SrMg3TiN4 (space group I41/a)
functional: r2SCAN
per-atom electron population of the occupied Ti(3d) states: 2.3
titanium 3d band centre (filled states only, valence band top at zero): -2.08 eV
per-atom electron population of the occupied N(2p) states: 4.7
nitrogen 2p band centre (filled states only, valence band top at zero): -1.64 eV